DFT results

Cu₂Ti (Cmcm) by r2SCAN → heat of formation -0.13 eV per atom